Calculated properties

Q: What does r2SCAN with half a core hole give for an O atom (neighbours Ga at 1.91 Å (which has 4 O), Zn at 1.97 Å (4 O), Zn at 2.05 Å (5 O), In at 2.63 Å (6 O); 1.75 Å from the defect) at an O vacancy (charge +2; the missing O was bonded to 1 In, 1 Ga and 1 Zn; nearest metals Ga at 1.7 Å, Zn at 2.4 Å, In at 2.9 Å, Zn at 3.1 Å and In at 3.6 Å) in a-InGaZnO4 cooled at a rate of 270 × 10¹² K/s (1 eV broadening, energy scale calibrated to ZnO's measured peak) (remark: such values missed their lab check; a learned potential made the glass; the structure isn't a minimum in HSE06)?
A: The rising-edge energy at 0.25 Mb in the O K-edge absorption spectrum is 531.57 eV, the center of mass of the O K-edge XAS spectrum between 528 and 548 eV is 538.50 eV, the energy position of peak 1 of 2 in the O K-edge X-ray absorption near-edge structure is 535.8 eV and the position of the 2nd of 2 oxygen K-edge absorption peaks is 541.7 eV.